| crystal | symmetry | system | theory | remark | result |
|---|---|---|---|---|---|
| cubic Sc2O3 | Ia-3 | Ir on Sc's site, on the 8a site with 6 O neighbours at a mean 2.12 Å | G0W0@r2SCAN + r2SCAN relaxation energies | spin-orbit coupling matters here, and is left out; less sure for a partly filled d or f shell; the host's gap may be too narrow; not converged with the cell's size; not checked against measurements | transition level above valence band (+1/0) 2.57 eV |
| corundum (Al2O3) | - | arsenic replacing oxygen, spin magnetic moments of 0 and 1 μB in charge states +3 and +2, respectively, metastable in charge state +2 | hybrid DFT (HSE06) | it has rearranged away from the named sites; one charge is never the lowest (negative U) | transition level above valence band (+3/+2) 4.46 eV; transition level below conduction band (+3/+2) 3.65 eV |
| Cl_ad on free-standing ML 2H-WS2 at 2% tensile biaxial strain | - | - | dielectric-dependent range-separated hybrid r2SCAN | such values missed their lab check | transition level above valence band (+1/0) 0.43 eV; transition level below conduction band (+1/0) 1.99 eV; transition level relative to the vacuum level (+1/0) -5.89 eV; transition level above valence band (0/-1) 1.49 eV; transition level below conduction band (0/-1) 0.93 eV; transition level relative to the vacuum level (0/-1) -4.83 eV |
| zinc blende GaSb | - | gold replacing gallium | r2SCAN+rVV10 with HSE06 band edges | an unsure finite-size correction; spin-orbit coupling matters here, and is left out; less sure for a partly filled d or f shell; a charge may not be stable | transition level above valence band (0/-1) 0.20 eV; transition level below conduction band (0/-1) 0.68 eV; transition level above valence band (-1/-2) 0.42 eV; transition level below conduction band (-1/-2) 0.45 eV |
| monoclinic ScAl7N8 | Cm | palladium replacing aluminum, chemically ordered alloy, 2a site, 4 N neighbors, mean bond length 1.91 Å | G0W0@r2SCAN + r2SCAN relaxation energies | less sure for a partly filled d or f shell; the host's gap may be too narrow; not converged with the cell's size; not checked against measurements | transition level above valence band (+2/+1) 0.88 eV; transition level above valence band (+1/0) 1.71 eV |
| wurtzite GaN | - | nitrogen–indium complex (N_i–In_Ga), spin magnetic moments of 2 and 1 μB in charge states +1 and 0, respectively, metastable in charge state 0 | DFT (r2SCAN) | the pair isn't bound at some charges; this method missed its lab check | transition level above valence band (+1/0) 1.49 eV; transition level below conduction band (+1/0) 0.87 eV |
| tetragonal rutile SnO2 | - | platinum replacing tin | hybrid DFT (HSE06) | spin-orbit coupling matters here, and is left out; less sure for a partly filled d or f shell; the host's gap may be too narrow | transition level above valence band (+1/0) 0.82 eV; transition level below conduction band (+1/0) 2.04 eV |
| tetragonal SrTiO3 | I4/mcm | osmium replacing titanium, net magnetization 3 μB (q = +1), 2 μB (q = 0) | DD-r2SCAN | depends on the cell's size; may include a distortion of the host itself | transition level above valence band (+1/0) 2.83 eV; transition level below conduction band (+1/0) 0.92 eV |
| zinc blende AlAs | F-43m | silicon–silicon complex (Si_Al–Si_Al), most favourable atomic arrangement for each defect charge | hybrid DFT (HSE06) | the pair may not be bound; not checked against measurements | transition level above valence band (+2/0) 1.68 eV; pressure coefficient of the transition level's height above the valence band (+2/0) 6 meV/GPa; pressure coefficient of the transition level's depth below the conduction band (+2/0) -27 meV/GPa |
| rock salt MgO | - | titanium–scandium complex (Ti_Mg–Sc_Mg), most favourable atomic arrangement for each defect charge | DD-r2SCAN | not checked against measurements | transition level above valence band (+1/0) 6.97 eV; pressure coefficient of the transition level's height above the valence band (+1/0) 6 meV/GPa; pressure coefficient of the transition level's depth below the conduction band (+1/0) 59 meV/GPa |
| cubic Ga3AlP4 | P-43m | magnesium replacing gallium, alloy with ordered site occupancies | r2SCAN with HSE06 band edges + a hydrogenic model with r2SCAN's band mass | this method missed its lab check | transition level above valence band (0/-1) 0.08 eV; transition level below conduction band (0/-1) 2.21 eV |
| rutile MgF2 | - | gold replacing magnesium | G0W0@r2SCAN + r2SCAN relaxation energies | spin-orbit coupling matters here, and is left out; less sure for a partly filled d or f shell; an unsure finite-size correction; the host's gap may be too narrow; not converged with the cell's size; not checked against measurements | transition level above valence band (-1/-3) 10.12 eV |